3C-SiC (space group F-43m), In on C's site by r2SCAN -> In–Si nearest-neighbour bond length for charge +4 2.38 Å, In dopant offset from the lattice site at q = +4 0.15 Å, In–Si nearest-neighbour bond length for charge 0 2.29 Å, In dopant offset from the lattice site at q = 0 0.04 Å, In–Si nearest-neighbour bond length for charge -1 2.25 Å, In dopant offset from the lattice site at q = -1 0.01 Å